The reaction C2H5O* + H2 → EtOH + H* at a full inhibitor layer of ethanol (bound by EtOH → C2H5O* + H*; 5.1 per nm²) on bare TiSi2(001) in the C54 phase (1.57 nm² supercell, gas pressure 10 Pa) was studied in transition-state theory on r2SCAN+rVV10 (remark: this method missed its lab check on layers' densities and losses; the reference surface relaxed to a lower form; the slab has a lower form; the surface rearranged as it relaxed), where its Arrhenius activation energy referenced to the adsorbed state at 250 °C equals 0.81 eV, its log10(A / s⁻¹) for the reaction from the adsorbed state at 250 °C equals 8.5, its log10 of the rate constant from the adsorbed state in s⁻¹ at 250 °C equals 0.7 and its log10 of the reactive uptake coefficient at 250 °C equals -13.5. The reaction N-H* + Hf(NMe2)4 → N-Hf(NMe2)3* + HNMe2 (Hf(NMe2)4 = tetrakis(dimethylamido)hafnium) at a full inhibitor layer of phenol (bound by phenol → C6H5O* + H*; 1.7 per nm²), less one molecule per cell, on a-Si3N4 with 4.3 NH2/nm² and 4.3 NH/nm² (1.16 nm² supercell, gas pressure 10 Pa) was studied in transition-state theory on r2SCAN+rVV10 (remark: not checked against measurements; its edge-sharing tetrahedra may be unusually reactive; one patch of a glass that a learned potential made; the slab has a lower form; with estimated vibrations), where its Arrhenius activation energy referenced to the adsorbed state at 250 °C equals 0.36 eV, its log10(A / s⁻¹) for the reaction from the adsorbed state at 250 °C equals 13.1, its log10 of the rate constant from the adsorbed state in s⁻¹ at 250 °C equals 9.7, its log10 of the backward rate constant (s⁻¹) at 250 °C equals 9.2 and its log10 of the reactive uptake coefficient at 250 °C equals -2.5. Within transition-state theory on r2SCAN+rVV10, the reaction CoCp(CO)2 → Co(C5H5)(CO)* + CO (CoCp(CO)2 = dicarbonyl(cyclopentadienyl)cobalt) at a full inhibitor layer of acetic acid (bound by AcOH + OH* → C2H3O2* + H2O; 0.7 per nm²) on methylated amorphous SiO2 (a model of SiOCH), with 2.8 Si-CH3 and 1.4 OH per nm² (1.45 nm² cell, gas at 10 Pa) (remark: not checked against measurements; one patch of a glass that a learned potential made; the slab may have a lower form; with estimated vibrations) is found to have an Arrhenius activation energy referenced to the adsorbed state at 250 °C of 2.11 eV, a log10(A / s⁻¹) for the reaction from the adsorbed state at 250 °C of 12.5, a log10 of the rate constant from the adsorbed state in s⁻¹ at 250 °C of -7.8, a log10 of the backward rate constant (s⁻¹) at 250 °C of 12.0 and a log10 of the reactive uptake coefficient at 250 °C of -19.1. The reaction MoCl5 → MoCl4* + Cl* on OH-terminated hexagonal La2O3(0001) at a coverage of 10.0 OH nm⁻² (1.20 nm² supercell, gas pressure 10 Pa) was studied in transition-state theory on r2SCAN+rVV10 (remark: this method missed its lab check on sticking probabilities; a higher saddle may lie on the way; a lower path may exist; includes a rearrangement of the surface; other bonds change too; the slab has a lower form; the surface has many forms, and lower ones may exist), where its Arrhenius activation energy referenced to the adsorbed state at 250 °C equals 0.33 eV, its log10 of the rate constant from the adsorbed state in s⁻¹ at 250 °C equals 10.1 and its log10(forward TOF / s⁻¹) at 250 °C, without the back reaction equals 4.1. The reaction Mo(cht)(CO)2* + H2 → Mo(cht)(CO)2(H2) (which leaves the surface) on AlN(0001), with NH2 on three in four of the top Al atoms and NH3 on the rest, carrying the product of Mo(cht)(CO)3 → Mo(cht)(CO)2* + CO (1.00 nm² supercell, gas pressure 10 Pa) was studied in transition-state theory on optB88-vdW//r2SCAN+rVV10 (remark: not checked against measurements; a higher saddle may lie on the way; an unconfirmed saddle; the polar slab has an unscreened field), where its Arrhenius activation energy referenced to the adsorbed state at 250 °C equals 0.67 eV, its log10 of the rate constant from the adsorbed state in s⁻¹ at 250 °C equals 5.0 and its log10 of the reactive uptake coefficient at 250 °C equals -7.0. Within transition-state theory on HSE06-D3(BJ)//r2SCAN+rVV10, the reaction F* + HfCl4 → Cl* + HfFCl3 at a full inhibitor layer of aniline (bound by aniline → aniline*; 0.9 per nm²) on F-terminated amorphous Al2O3 (7.2 F nm⁻²) (1.11 nm² supercell, gas pressure 10 Pa) (remark: not checked against measurements; one patch of a glass that a learned potential made; the slab has a lower form; with estimated vibrations) is found to have an Arrhenius activation energy referenced to the adsorbed state at 250 °C of 0.28 eV, a log10 of the rate constant from the adsorbed state in s⁻¹ at 250 °C of 10.4 and a log10 of the reactive uptake coefficient at 250 °C of 0.0. The reaction [C6H6N]* + HfCpCl3 → Cl* + [C6H6N]Hf(C5H5)Cl2 (HfCpCl3 = trichloro(cyclopentadienyl)hafnium) at a full inhibitor layer of aniline (bound by aniline + OH* → C6H6N* + H2O; 4.2 per nm²), less one molecule per cell, on amorphous HfO2 with 6.7 OH/nm² (1.19 nm² supercell, gas pressure 10 Pa) was studied in transition-state theory on ωB97M-V//r2SCAN+rVV10 (remark: not checked against measurements; from a constrained structure, not a true saddle; one patch of a glass that a learned potential made; with estimated vibrations), where its Arrhenius activation energy referenced to the adsorbed state at 250 °C equals 0.73 eV, its log10 of the rate constant from the adsorbed state in s⁻¹ at 250 °C equals 4.9 and its log10 of the reactive uptake coefficient at 250 °C equals -4.8. Within transition-state theory on optB88-vdW//r2SCAN+rVV10, the reaction HfI4 → HfI3* + I* at a full inhibitor layer of pyridine (bound by pyridine → C5H4N* + ½ H2; 4.7 per nm²), less one molecule per cell, on clean tungsten (110) surface (1.48 nm² supercell, gas pressure 10 Pa) (remark: not checked against measurements; from a constrained structure, not a true saddle; the inhibitors move aside, over an unknown barrier; the rate leaves out the wait in a deeper state, so may be far too fast; the top may be a constrained point on the way into the layer; with estimated vibrations) is found to have an Arrhenius activation energy referenced to the adsorbed state at 250 °C of 0.34 eV and a log10 of the rate constant from the adsorbed state in s⁻¹ at 250 °C of 9.8. Within transition-state theory on rev-vdW-DF2//r2SCAN+rVV10, the reaction Hf(MeCp)2Me2 → C14H19Hf* + H* (by C-H scission, on the surface's metal atoms; Hf(MeCp)2Me2 = dimethylbis(methylcyclopentadienyl)hafnium) on pristine TiN(100) (1.78 nm² supercell, gas pressure 10 Pa) (remark: this method missed its lab check on sticking probabilities) is found to have an Arrhenius activation energy referenced to the adsorbed state at 250 °C of 1.36 eV, a log10 of the rate constant from the adsorbed state in s⁻¹ at 250 °C of -0.8 and a log10 of the reactive uptake coefficient at 250 °C of -10.4. The reaction Si2Cl6 → Si(SiCl3)Cl2* + Cl* at a full inhibitor layer of aniline (bound by aniline → C6H6N* + ½ H2; 5.4 per nm²), less one molecule per cell, on clean copper (111) surface (1.48 nm² supercell, gas pressure 10 Pa) was studied in transition-state theory on rev-vdW-DF2//r2SCAN+rVV10 (remark: not checked against measurements; with estimated vibrations), where its Arrhenius activation energy referenced to the adsorbed state at 400 °C equals 1.86 eV, its log10 of the rate constant from the adsorbed state in s⁻¹ at 400 °C equals -0.9, its log10 of the backward rate constant (s⁻¹) at 400 °C equals -2.0 and its log10(forward TOF / s⁻¹) at 400 °C, without the back reaction equals -12.4. Within transition-state theory on r2SCAN+rVV10, the reaction Hf(NMe2)4 → C8H23HfN4* + H* (by C-H scission; Hf(NMe2)4 = tetrakis(dimethylamido)hafnium) at a full inhibitor layer of pentanenitrile (bound by BuCN → C5H8N* + ½ H2; 2.5 per nm²) on clean ruthenium (0001) surface (1.57 nm² supercell, gas pressure 10 Pa) (remark: not checked against measurements; with estimated vibrations) is found to have an Arrhenius activation energy referenced to the adsorbed state at 250 °C of 0.38 eV, a log10(A / s⁻¹) for the reaction from the adsorbed state at 250 °C of 8.6, a log10 of the rate constant from the adsorbed state in s⁻¹ at 250 °C of 5.0, a log10 of the backward rate constant (s⁻¹) at 250 °C of 8.6 and a log10 of the reactive uptake coefficient at 250 °C of -6.8. Within transition-state theory on r2SCAN+rVV10, the reaction O-H* + Mo(cht)(CO)3 → O-Mo(CO)3(cht·H)* (Mo(cht)(CO)3 = tricarbonyl(cycloheptatriene)molybdenum) on W native oxide, modeled as a-WO3 with 4.1 OH/nm² (1.46 nm² supercell, gas pressure 10 Pa) (remark: this method missed its lab check on sticking probabilities; a lower path may exist; one patch of a glass that a learned potential made) is found to have an Arrhenius activation energy referenced to the adsorbed state at 250 °C of 0.88 eV, a log10(A / s⁻¹) for the reaction from the adsorbed state at 250 °C of 12.6, a log10 of the rate constant from the adsorbed state in s⁻¹ at 250 °C of 4.1, a log10 of the backward rate constant (s⁻¹) at 250 °C of 2.6 and a log10(forward TOF / s⁻¹) at 250 °C, without the back reaction of -1.9. The reaction Mo(NMe2)3* + H2 → MoH(NMe2)2* + HNMe2 on amorphous TiO2 at a coverage of 4.1 OH/nm² after conversion of one O-H* site to O-Mo(NMe₂)₃* by Mo(NMe₂)₄ with release of HNMe₂ (1.46 nm² supercell, gas pressure 10 Pa) was studied in transition-state theory on HSE06-D3(BJ)//r2SCAN+rVV10 (remark: not checked against measurements; a lower path may exist; one patch of a glass that a learned potential made; the precursor's own reaction is doubtful), where its Arrhenius activation energy referenced to the adsorbed state at 250 °C equals 0.69 eV, its log10 of the rate constant from the adsorbed state in s⁻¹ at 250 °C equals 3.0, its log10 of the backward rate constant (s⁻¹) at 250 °C equals 6.2 and its log10(forward TOF / s⁻¹) at 250 °C, without the back reaction equals -4.4. The reaction Ru(dmbd)(CO)3 → RuC9H10O3* (in which the surface's O-H bond parts; Ru(dmbd)(CO)3 = tricarbonyl(2,3-dimethylbutadiene)ruthenium) on wurtzite ZnO(0001) surface hydroxylated with 5.6 OH/nm² at bridging sites (1.08 nm² supercell, gas pressure 10 Pa) was studied in transition-state theory on r2SCAN+rVV10 (remark: this method missed its lab check on sticking probabilities; a lower, reacted state exists; the polar slab has an unscreened field), where its Arrhenius activation energy referenced to the adsorbed state at 250 °C equals 0.54 eV, its log10(A / s⁻¹) for the reaction from the adsorbed state at 250 °C equals 11.8, its log10 of the rate constant from the adsorbed state in s⁻¹ at 250 °C equals 6.6, its log10 of the backward rate constant (s⁻¹) at 250 °C equals 4.2 and its log10(forward TOF / s⁻¹) at 250 °C, without the back reaction equals 0.0. The reaction Ru(C6H6)* + H2 → RuH(C6H6·H)* on hydroxylated monoclinic ZrO2(-111), with 4.5 bridging OH per nm², carrying the product of Ru(C6H6)(chd) → Ru(C6H6)* + chd (1.33 nm² supercell, gas pressure 10 Pa) was studied in transition-state theory on r2SCAN+rVV10 (remark: not checked against measurements; a lower path may exist; with estimated vibrations), where its Arrhenius activation energy referenced to the adsorbed state at 250 °C equals 0.41 eV, its log10(A / s⁻¹) for the reaction from the adsorbed state at 250 °C equals 11.9, its log10 of the rate constant from the adsorbed state in s⁻¹ at 250 °C equals 7.9 and its log10(forward TOF / s⁻¹) at 250 °C, without the back reaction equals -0.1.